At the DFT (PBE) level, a (110)-oriented tetragonal Al2AgTi surface (P4/mmm) (6.1 Å film) shows a work function of 4.20 eV.
At the DFT (LDA) level, the (10-10) surface of TaMoN2 (P-3m1) (7.4 Å film) shows a work function of 4.67 eV.
At the r2SCAN+SOC level, the (11-20) surface of AuInSn (R-3m) (9.3 Å film) shows a work function of 4.32 eV.
According to DFT (PBE), a (010)-oriented orthorhombic NiFeB2 surface (Pmn2_1) (5.1 Å film) has a work function of 4.13 eV.
According to DFT (PBEsol), a (0001)-oriented C40 TaSi2 surface (8.7 Å film) has a work function of 4.26 eV. In experiments on TaSi2 (P6222), the work function is 4.71 eV (298 K).
According to DFT (PBEsol), neutral antisite Se on the S sublattice (next to 1 Nb and 2 W) in a sheet of WNbS2Se2 (36-atom cell) (remark: doubtful) has a work function of 5.71 eV.
According to DFT (PBE), a 2D slab of rhombohedral CrVCl6 (R3) (2 layers) has a work function of 5.91 eV.
At the DFT (r2SCAN) level, a (010)-oriented orthorhombic MoWO5 surface (Amm2) (5.6 Å film) shows a work function of 3.57 eV.
At the DFT (PBE) level, a (100)-oriented monoclinic TaLaSr2As4 surface (C2/m) (7.1 Å film) shows a work function of 2.03 eV.
According to DFT (r2SCAN), a 2D slab of Sn2GeTe5Se (remark: doubtful) has a work function of 5.37 eV.
At the WC level, a (010)-oriented orthorhombic TiSi surface (Cmmm) (12.6 Å film) shows a work function of 3.64 eV.
According to DFT (PBE), a (110)-oriented bcc K surface (11.2 Å film) has a work function of 2.42 eV. Experimentally, it has a work function of 2.39 eV (single crystal, (110) face).
According to DFT (PBE), a (11-20)-oriented hexagonal GaInSc4 surface (P-6m2) (9.9 Å film) has a work function of 3.74 eV.
At the DFT (r2SCAN) level, a sheet of NbSSe (remark: doubtful) shows a work function of 6.01 eV.
At the optB88-vdW level, the (10-10) surface of Au5CuSn6 (P-3m1) (3.8 Å film) shows a work function of 4.39 eV.
At the DFT (PBE) level, a (001)-oriented beta-MnO2 surface (5.8 Å film) (remark: not the ground state) shows a work function of 5.78 eV. When MnO2 (β, P42/mnm) is measured, the work function is 5.38 eV (pyrolytic, n-type, high vacuum after heat treatment).
At the DFT (PBE) level, a (10-10)-oriented NiAs-type PtSb surface (14.6 Å film) shows a work function of 4.49 eV.
According to DFT (PBE), the (11-20) surface of TaNbCP (P-6m2) (8.1 Å film) has a work function of 4.41 eV.
According to BLYP, the (110) surface of TaVWSi6 (I4mm) (4.5 Å film) has a work function of 3.82 eV.
At the DFT (PBE) level, a (001)-oriented monoclinic CdSb4 surface (P2_1/c) (9.1 Å film) shows a work function of 4.71 eV.
According to RPBE, the (0001) surface of hexagonal WSi2 (P6222) (4.4 Å film) has a work function of 4.31 eV. Experiment gives WSi2 (I4/mmm) a work function of 4.62 eV.
At the DFT (r2SCAN) level, a (010)-oriented monoclinic SnSi2CGe2 surface (Cm) (5.5 Å film) shows a work function of 4.54 eV.
According to DFT (PBEsol), a (100)-oriented orthorhombic MoGeSi surface (Pnma) (6.2 Å film) has a work function of 4.94 eV.
According to DFT (PBEsol), a (001) slab of Sn2AgLi2 (about 10 Å thick (on the ordered crystal's own axes)) has a work function of 3.97 eV.
At the DFT (PBEsol) level, the (110) surface of AgCuNiSn (F-43m) (8.9 Å film) shows a work function of 4.50 eV.
According to DFT (LDA), a (0001)-oriented 4H-Ag surface (P6_3/mmc) (11.7 Å film) (remark: doubtful: the k-mesh, or the interpolation on it, may be too coarse) has a work function of 4.87 eV. When Ag (phase not stated) is measured, the work function is 4.3 eV (vacuum work function).
At the DFT (PBEsol) level, a (010)-oriented monoclinic WZrHf2C4 surface (C2/m) (8.0 Å film) shows a work function of 3.50 eV.
According to DFT (PBE), In at the Si position in a sheet of SiTe2 (8.33% In) has a work function of 4.87 eV.
According to DFT (r2SCAN), a (100)-oriented tetragonal AlFe6AsN2 surface (I-42m) (10.4 Å film) (remark: doubtful) has a work function of 4.12 eV.
At the DFT (PBE) level, a (100)-oriented orthorhombic InHg3 surface (Pmmn) (8.5 Å film) shows a work function of 4.10 eV.
According to DFT (PBEsol), a neutral vacant Sn site in a sheet of BiSnSbS4 (28-atom cell) (remark: doubtful) has a work function of 5.64 eV.
According to DFT (PBEsol), a (110) slab of CuAl2 (about 12 Å thick, with Sn for the outermost Al) has a work function of 4.41 eV.